Simulation summary

TaRhIrPd [Pmmm]; r2SCAN; reflectance at 450 nm: 62 %; reflectance at 550 nm: 62 %; reflectance at 633 nm: 57 %; reflectance at 650 nm: 56 %
La₂NiAu [P2₁/m]; r2SCAN; N(E_F) including spin-orbit coupling: 0.78 per eV per atom
Sr4CaTa3O12 [Im-3m]; r2SCAN (remark: metallic, and in good metals electrons carry most of the heat); ratio of bulk to shear moduli (K/G): 1.94; longitudinal speed of sound: 6.33 km s⁻¹; shear sound velocity: 3.50 km s⁻¹; average sound velocity: 3.90 km s⁻¹; T_Debye: 485 K; minimum lattice thermal conductivity: 1.3 W m⁻¹ K⁻¹
Y₆O₅F₈ [P2₁/c]; r2SCAN; electron effective mass along a: 1.9 m_0; m_e* along b: 2.0 m_0; electron effective mass along [001]: 5.3 m_0
AgHg(SO4)2 [C2/m]; r2SCAN shifted to the HSE06 gap; theoretical offset of the absorption onset above the band gap: 0.10 eV; direct-transition absorption onset at α = 10 × 10⁴ cm⁻¹: 1.80 eV; direct absorption coefficient at 589 nm: 11 per μm; η_max of an ideal 0.5 μm thick solar cell (direct transitions only): 25.5 %
Mn₂(BO₃)F [Pnma]; r2SCAN+U; shortest B–O bond length: 1.37 Å; shortest Mn–O bond length: 2.11 Å; shortest Mn–F bond length: 2.18 Å
ScGaO3 [Pnma]; r2SCAN shifted to the HSE06 gap; direct-transition absorption onset at α = 1 × 10⁴ cm⁻¹: 6.25 eV; theoretical offset of the absorption onset above the band gap: 0.03 eV; direct-transition absorption onset at α = 10 × 10⁴ cm⁻¹: 6.53 eV; direct absorption coefficient at 589 nm: 0.00 per μm; η_max of an ideal 0.5 μm thick solar cell (direct transitions only): 0.0 %
ordered BaTe₀.₅S₀.₅ [R-3m]; r2SCAN+rVV10; density of states effective mass for electrons: 1.0 m_0; N_c at 300 K: 2.6e+19 cm^-3; energy difference between the first and second conduction bands: 2.57 eV; hole eff. mass: 0.83 m_0; density of states effective mass of holes: 1.4 m_0; effective density of states in the valence band at 300 K: 4.3e+19 cm^-3
CdAt [P-3m1]; r2SCAN shifted to the HSE06 gap with spin–orbit coupling; refractive index n (λ → ∞): 2.68; high-frequency dielectric constant: 7.18; refractive index at 589 nm: 2.99; birefringence Δn at long wavelengths: 0.252; optical anisotropy Δn (589 nm): 0.304; direct-transition absorption onset at α = 1 × 10⁴ cm⁻¹: 1.21 eV
RhPt [R-3m]; r2SCAN; electric field gradient V_zz at Rh: -2.02 ×10²¹ V/m²; electric field gradient asymmetry η at the rhodium nucleus: 0.00
CsPbYBr₆ [P312]; r2SCAN+rVV10; enthalpy of formation: -1.8 eV atom⁻¹
AgGeIO₆ [P-31c]; r2SCAN; theoretical direct band gap with SOC: 0.65 eV